First-principles data

HSE06 hybrid DFT gives a V_N–2H complex near the Si3N4/Si(001) interface (0.3 Å into the a-Si3N4 from interface 1) (remark: one site in one model; shallow levels aren't counted) a stable charge with the Fermi level at the VBM of Si of 1 e and a stable charge with the Fermi level at the CBM of Si of -1 e.
HISS predicts that In on Si's site near the interface of SiO2 on Si(001) (model 3) (3.4 Å into the Si from interface 1) (remark: one site in one model; shallow levels aren't counted) has a stable charge with the Fermi level at the VBM of Si of 0.00 e and a stable charge with the Fermi level at the CBM of Si of -1 e.
r2SCAN meta-GGA predicts that a Si vacancy near the Si2N2O/Si(001) interface (Si side of interface 1, d = 3.5 Å) (remark: one site in one model; shallow levels aren't counted; a nearby site is lower; a lower state of another sort isn't counted; a broken-symmetry spin state) has a stable charge with the Fermi level at the VBM of Si of 0.00 e and a stable charge with the Fermi level at the CBM of Si of -1 e.
TASK gives a Si vacancy near the Si4O5N2/Si(001) interface (Si side of interface 1, d = 3.4 Å) (remark: one site in one model; shallow levels aren't counted; a nearby site is lower; a lower state of another sort isn't counted; a broken-symmetry spin state) a stable charge with the Fermi level at the VBM of Si of 0.00 e and a stable charge with the Fermi level at the CBM of Si of -2 e.